DFT results

[MGGAC] ZrFe2Si2 in I4/mmm, #139, at the lattice parameters of GdFe2Si2: density of electronic states g(E) within roughly 0.2 eV on either side of the Fermi level = 0.594 states/eV per atom
[r2SCAN] cobalt monoboride (CoB) in Pnma, #62, (001) plane strained biaxially by -0.8%: density of electronic states g(E) within roughly 0.2 eV on either side of the Fermi level = 0.173 states/eV per atom, strain energy per atom = 1.548 meV atom⁻¹, ⟨σ∥⟩ (tension positive) = -4.342 GPa
[LDA] HfZrTiTe6 in P3m1, #156: density of electronic states g(E) within roughly 0.2 eV on either side of the Fermi level = 0.388 states/eV per atom
[r2SCAN] InSi5 in P4/mmm, #123: density of electronic states g(E) within roughly 0.2 eV on either side of the Fermi level = 0.404 states/eV per atom, direction-averaged Drude plasma frequency = 11.47 eV, bare in-plane plasma frequency ωp,ab = 12.01 eV, Drude ħω_p (c-axis component) = 10.30 eV, ⟨ρλ⟩ (orientational average) = 5.635 10⁻¹⁶ Ω m², resistivity–mean free path product in the basal plane = 5.177 10⁻¹⁶ Ω m²
[HSE06] W3Ge in Pm-3n, #223, at the lattice parameters of Cr3Ge: density of electronic states g(E) within roughly 0.2 eV on either side of the Fermi level = 0.240 states/eV per atom
[HSE06] ordered Mg0.5Cd1.5Pd in P6/mmm, #191, at the lattice parameters of MgPd2Zn3: density of electronic states g(E) within roughly 0.2 eV on either side of the Fermi level = 0.312 states/eV per atom
[r2SCAN] MgNb2Ni3 in P4/mmm, #123, (001) plane strained biaxially by -1.6%: density of electronic states g(E) within roughly 0.2 eV on either side of the Fermi level = 0.628 states/eV per atom, strain energy per atom = 5.206 meV atom⁻¹, ⟨σ∥⟩ (tension positive) = -3.901 GPa
[BEEF-vdW] SrAu5 in P6/mmm (remark: doubtful): density of electronic states g(E) within roughly 0.2 eV on either side of the Fermi level = 0.377 states/eV per atom
[PBEsol] indium(I) sulfide (In2S) in Cmcm, #63: density of electronic states g(E) within roughly 0.2 eV on either side of the Fermi level = 0.246 states/eV per atom
[r2SCAN+rVV10] Ti4MoAl in P4/mmm, on the lattice of V4MoAl: density of electronic states g(E) within roughly 0.2 eV on either side of the Fermi level = 1.046 states/eV per atom
[HSE06] NbTi3Sb2P2 in P3m1, +1.5% uniaxial strain along [0001]: density of electronic states g(E) within roughly 0.2 eV on either side of the Fermi level = 0.326 states/eV per atom, strain energy per atom = 1.782 meV atom⁻¹, stress along the uniaxial loading direction (positive for tension) = 2.074 GPa
[r2SCAN] Y2MoAl3 in R-3m, #166, at the lattice parameters of Sc2MoAl3: density of electronic states g(E) within roughly 0.2 eV on either side of the Fermi level = 0.658 states/eV per atom, direction-averaged Drude plasma frequency = 3.546 eV, bare in-plane plasma frequency ωp,ab = 3.491 eV, Drude ħω_p (c-axis component) = 3.653 eV, ⟨ρλ⟩ (orientational average) = 16.10 10⁻¹⁶ Ω m², resistivity–mean free path product in the basal plane = 16.92 10⁻¹⁶ Ω m²
[PBEsol] IrNi in Pm-3m, #221, at the lattice parameters of IrAl: density of electronic states g(E) within roughly 0.2 eV on either side of the Fermi level = 1.408 states/eV per atom, Fermi velocity averaged over the Fermi surface = 3.509 10⁵ m/s, maximum local spin moment = 0.000 Bohr magnetons
[HSE12] MgMoPt6 in P4/mmm, #123: density of electronic states g(E) within roughly 0.2 eV on either side of the Fermi level = 0.368 states/eV per atom
[r2SCAN] Mg2ScZn in P4mm, #99: density of electronic states g(E) within roughly 0.2 eV on either side of the Fermi level = 0.721 states/eV per atom, direction-averaged Drude plasma frequency = 4.797 eV, bare in-plane plasma frequency ωp,ab = 4.927 eV, Drude ħω_p (c-axis component) = 4.527 eV, ⟨ρλ⟩ (orientational average) = 12.46 10⁻¹⁶ Ω m², resistivity–mean free path product in the basal plane = 12.17 10⁻¹⁶ Ω m²
[AM05] ScAgSi in P-6m2, #187: density of electronic states g(E) within roughly 0.2 eV on either side of the Fermi level = 0.481 states/eV per atom, Fermi velocity averaged over the Fermi surface = 4.960 10⁵ m/s